Calculations on the C-Ca pair (C$_{O}$–Ca$_{Hf}$) in monoclinic HfO$_2$ (charge -1, at a 3-fold site of O, C1 symmetry, atom: the defect's C, with 1 O and 2 Hf as neighbours) with r2SCAN meta-GGA yield an Einstein frequency along the stiffest axis (all other atoms fixed) of 804 cm⁻¹, a ν̃_E (intermediate-stiffness axis, all other atoms fixed) of 548 cm⁻¹ and a lowest vibrational wavenumber from the single-atom partial Hessian (all other atoms frozen) of 378 cm⁻¹.
With transition-state theory on HSE06-D3(BJ)//r2SCAN+rVV10, we obtain for MoOCl4 adsorbed on a full inhibitor layer of (dimethylamino)trimethylsilane (bound by SiMe3(NMe2) + H* → SiC3H9* + C2H7N; 2.8 per nm²), less one molecule per cell, on amorphous SiO2 with 4.1 OH per nm² (1.45 nm² cell, gas at 10 Pa) (remark: not checked against measurements; one patch of a glass that a learned potential made; the slab has a lower form; with estimated vibrations) a log10 of the fractional coverage of physisorbed or chemisorbed intact molecules in equilibrium with the gas at 400 °C, not counting reactions of -7.9.
With ωB97X-D3(BJ), we obtain for the gas-phase ligand exchange Ni(CH2CHCH2)Cp + Al(CH3)3 → Ni(CH3)Cp + Al(CH2CHCH2)(CH3)2 (remark: spin-contaminated) a ΔS$_{TS}$ (298 K, 1 bar, singlet, step 1 of 2, vs. separated reactants) of -181.9 J/(mol K) and a ZPE correction to the TS enthalpy relative to the isolated reactants (singlet surface, step 1 of 2) of 2.1 kJ mol⁻¹.
Calculations on an O atom (bonded to 1 Ga and 2 Zn; 3.40 Å from the defect) at an O vacancy (charge +2; the missing O was bonded to 2 In and 2 Zn; nearest metals Zn at 2.1 Å, In at 2.1 Å, In at 2.5 Å, Zn at 2.7 Å and Zn at 3.3 Å) in amorphous multicomponent oxide with In, Ga and Zn cations in a mole ratio of 1:1:2 with LAK on r2SCAN geometries (remark: such values missed their lab check; a learned potential made the glass) yield a C_Q (e²qQ/h) of ¹⁷O of 4.36 MHz.
With optB88-vdW//rev-vdW-DF2, we obtain for atomic F adlayer on Si-terminated TaSi$_2$(10$\bar{1}$2) (1.53 nm² of surface per periodic cell) (remark: not checked against measurements; the surface itself rearranges; at best metastable in rev-vdW-DF2; may be far too high, as forms that rebuild the surface were set aside) a mean reaction energy per adsorbate for forming the adlayer from F$_2$(g), at 21.0 nm⁻² of -3.83 eV.
Calculations on the gas-phase dissociative electron attachment e⁻ + SeHI → SeI + H⁻ with PBE0-D3(BJ)//ωB97X-D3(BJ) (remark: not checked against measurements) yield a minimum energy thermochemically required for the reaction at 0 K of 2.26 eV.
With HSE06 at r2SCAN's lattice, we obtain for the P-vacancy pair (P$_{Si}$–V$_{Zr}$) in ZrSiO$_4$ in I4$_1$/amd, #141 (charge -3, C2v symmetry, local vibrational mode: the 2nd highest of 2) (remark: its lab check passed, but had no case like this; may lie within the host's longitudinal optical band) a mode frequency (harmonic) of 1150 cm⁻¹.
Calculations on Ru_2 cluster on graphene (adsorbed without reacting with the surface) with r2SCAN+rVV10 (remark: this method missed its lab check) yield an energy of the heaped or upright form less the flat-lying form of 0.25 eV.
Calculations on heavily molybdenum-doped β-Ga$_2$O$_3$ (C2/m) with dopants occupying 8.33% of the gallium sites (3.2×10²¹ atoms/cm³) (ordered neutral dopants, site CN = 6 (O neighbors), undoped-host lattice (r2SCAN), w/o SOC) with TASK on r2SCAN geometries (remark: not checked against measurements) yield a computed mean energy of the second-lowest majority-spin impurity band in the gap (above the valence band edge) of 2.94 eV, a computed bottom of the second-lowest majority-spin impurity band in the gap (above the valence band edge) of 2.85 eV, a computed top of the second-lowest majority-spin impurity band in the gap (above the valence band edge) of 3.01 eV, a filling of the second-lowest majority-spin impurity band in the gap of 100 %, a share on Mo of the second-lowest majority-spin impurity band in the gap of 79 % and a site-projected weight on the neighbors of Mo (second in-gap impurity band from the bottom, majority spin) of 15 %.
Calculations on ZrCl$_4$ on Si(111) terminated by one H atom per surface Si atom (molecular adsorbate, areal density 0.87 nm⁻²) with CCSD(T)-corrected RPA+rSE//r2SCAN+rVV10 (remark: not checked against measurements) yield an adsorbate binding energy E$_b$ (more negative = stronger binding) of -0.40 eV.
Calculations on the reaction Ru(CH2CHCH2)2(cod)(g) + 7 N2H4(g) → Ru(s) + 14 HCN(g) + 18 H2(g) (cod: 1,5-cyclooctadiene) with ωB97M(2) with measured sublimation enthalpies (remark: the same calculation in ωB97M-V missed its lab check) yield an enthalpy of reaction at 298 K of 11.01 eV.
Calculations on the gas-phase ion-pair formation e⁻ + GeMe2(iPr) → GeMe(iPr)⁺ + CH3⁻ + e⁻ with PBE0-D3(BJ)//ωB97X-D3(BJ) (remark: not checked against measurements) yield a minimum energy thermochemically required for the reaction at 0 K of 9.63 eV.